{"compound": "electron-induced dipolar dissociation of gaseous SO₂(OH) into O⁻ and SO(OH)⁺", "method": "B2GP-PLYP-D3(BJ)//ωB97X-D3(BJ)", "remark": "not checked against measurements", "thermochemical reaction threshold ΔE(0 K) [eV]": 11.09}
{"compound": "gas-phase dissociative electron attachment e⁻ + tmeda → (CH3)2NCHCH2N(CH3)2 + H⁻", "system": "parent molecule: tetramethylethylenediamine", "method": "PBE0-D3(BJ)//ωB97X-D3(BJ)", "remark": "not checked against measurements", "thermochemical reaction threshold ΔE(0 K) [eV]": 3.01}
{"compound": "gas-phase dissociative electron attachment e⁻ + BMe3(OH2) → BMe2(OH2)⁻ (as loosely held pieces) + CH3", "method": "r2SCAN-D4//ωB97X-D3(BJ)", "remark": "not checked against measurements", "thermochemical reaction threshold ΔE(0 K) [eV]": 3.62}
{"compound": "electron-induced dipolar dissociation of gaseous SnCl₂Br₂ into Cl⁻ and SnClBr₂⁺", "method": "PBE0-D3(BJ)//ωB97X-D3(BJ)", "remark": "not checked against measurements", "thermochemical reaction threshold ΔE(0 K) [eV]": 8.30}
{"compound": "gas-phase dissociative ionization e⁻ + Cu(CNMe) → Cu⁺ + CNMe + 2 e⁻", "system": "CNMe: methyl isocyanide", "method": "PBE0-D3(BJ)//ωB97X-D3(BJ)", "remark": "not checked against measurements", "thermochemical reaction threshold ΔE(0 K) [eV]": 8.74}
{"compound": "the gas-phase dissociative electron attachment e⁻ + Sn(NHMe)4 → Sn(NHMe)3⁻ + NHMe", "method": "r2SCAN-D4//ωB97X-D3(BJ)", "remark": "not checked against measurements", "thermochemical reaction threshold ΔE(0 K) [eV]": 0.45}
{"compound": "electron-induced dipolar dissociation of gaseous MoS₂ into S⁻ and MoS⁺", "method": "r2SCAN-D4//ωB97X-D3(BJ)", "remark": "not checked against measurements", "thermochemical reaction threshold ΔE(0 K) [eV]": 10.09}
{"compound": "reaction SbF₂Cl(g) + e⁻ → SbF₂⁺(g) + Cl(g) + 2e⁻", "method": "CCSD(T)//ωB97X-D3(BJ)", "remark": "not checked against measurements", "thermochemical reaction threshold ΔE(0 K) [eV]": 12.21}
{"compound": "gas-phase ion-pair formation e⁻ + GeMe3(NHtBu) → GeMe2(NHtBu)⁺ + CH3⁻ + e⁻", "method": "PBE0-D3(BJ)//ωB97X-D3(BJ)", "remark": "not checked against measurements", "thermochemical reaction threshold ΔE(0 K) [eV]": 8.92}
{"compound": "gas-phase ion-pair formation e⁻ + GeMe3(NC4H8) → GeMe3⁻ + NC4H8⁺ (rearranged) + e⁻", "system": "ligand: pyrrolidino", "method": "r2SCAN-D4//ωB97X-D3(BJ)", "remark": "not checked against measurements", "thermochemical reaction threshold ΔE(0 K) [eV]": 7.18}
{"compound": "the gas-phase ion-pair formation e⁻ + Ni(CO)3(py) → Ni(CO)3⁻ + pyridine⁺ + e⁻", "system": "py: pyridine", "method": "PBE0-D3(BJ)//ωB97X-D3(BJ)", "remark": "not checked against measurements; the double hybrid and the other functionals disagree", "thermochemical reaction threshold ΔE(0 K) [eV]": 8.46}
{"compound": "gas-phase dissociative electron attachment e⁻ + YCl2(OiPr) → YCl(OiPr) + Cl⁻", "method": "PBE0-D3(BJ)//ωB97X-D3(BJ)", "remark": "not checked against measurements", "thermochemical reaction threshold ΔE(0 K) [eV]": 1.68}
{"compound": "gas-phase dissociative ionization e⁻ + Co(iPr-amd) → Co + iPr-amd⁺ (rearranged) + 2 e⁻", "system": "iPr-amd: N,N'-diisopropylacetamidinato", "method": "r2SCAN-D4//ωB97X-D3(BJ)", "remark": "not checked against measurements", "thermochemical reaction threshold ΔE(0 K) [eV]": 8.73}
{"compound": "gas-phase negative ion formation via e⁻ + WF₃Cl → WF₂Cl + F⁻", "method": "ωB97M-V//ωB97X-D3(BJ)", "remark": "not checked against measurements; a ground state's spin is unsure", "thermochemical reaction threshold ΔE(0 K) [eV]": 1.85}
{"compound": "gas-phase negative ion formation via e⁻ + RuCl₂Br → RuCl₂ + Br⁻", "method": "PBE0-D3(BJ)//ωB97X-D3(BJ)", "remark": "not checked against measurements", "thermochemical reaction threshold ΔE(0 K) [eV]": -1.27}
{"compound": "gas-phase dissociative electron attachment e⁻ + SiCl2(OEt) → SiCl2 + OEt⁻", "method": "PBE0-D3(BJ)//ωB97X-D3(BJ)", "remark": "not checked against measurements", "thermochemical reaction threshold ΔE(0 K) [eV]": 1.53}
{"compound": "gas-phase dissociative electron attachment e⁻ + CoEt(CO)3 → Co(CO)3⁻ + C2H5", "method": "ωB97M-V//ωB97X-D3(BJ)", "remark": "not checked against measurements; the double hybrid and the other functionals disagree", "thermochemical reaction threshold ΔE(0 K) [eV]": 0.40}
{"compound": "gas-phase ion-pair formation e⁻ + MeN=CH2 → H2CN⁺ (rearranged) + CH3⁻ + e⁻", "system": "parent molecule: N-methylmethanimine", "method": "CCSD(T)//ωB97X-D3(BJ)", "remark": "not checked against measurements", "thermochemical reaction threshold ΔE(0 K) [eV]": 10.35}
{"compound": "gas-phase dissociative ionization e⁻ + RhCp(CO) → Rh(CO)⁺ + Cp + 2 e⁻", "method": "B2GP-PLYP-D3(BJ)//ωB97X-D3(BJ)", "remark": "not checked against measurements; a ground state's spin is unsure", "thermochemical reaction threshold ΔE(0 K) [eV]": 11.15}
{"compound": "ionizing collision of an electron with a free IrO₂I₂ molecule producing IrO₂I + I⁺ + 2e", "method": "r2SCAN-D4//ωB97X-D3(BJ)", "remark": "not checked against measurements; includes a large, rough spin-orbit shift", "thermochemical reaction threshold ΔE(0 K) [eV]": 11.24}
{"compound": "gas-phase reaction e + ZrF(OH)₃ → OH⁺ + ZrF(OH)₂ + 2e", "method": "CCSD(T)//ωB97X-D3(BJ)", "remark": "not checked against measurements", "thermochemical reaction threshold ΔE(0 K) [eV]": 18.40}
{"compound": "the gas-phase ion-pair formation e⁻ + Ga(tBu)3 → Ga(tBu)2⁻ + tBu⁺ + e⁻", "method": "ωB97M-V//ωB97X-D3(BJ)", "remark": "not checked against measurements", "thermochemical reaction threshold ΔE(0 K) [eV]": 7.99}
{"compound": "dissociative attachment process e + TeHCl → Cl + TeH⁻ in the gas phase", "method": "PBE0-D3(BJ)//ωB97X-D3(BJ)", "remark": "not checked against measurements", "thermochemical reaction threshold ΔE(0 K) [eV]": 0.53}
{"compound": "the gas-phase dissociative electron attachment e⁻ + SnCl3(NCO) → SnCl3 + NCO⁻", "method": "ωB97M-V//ωB97X-D3(BJ)", "remark": "not checked against measurements", "thermochemical reaction threshold ΔE(0 K) [eV]": -0.01}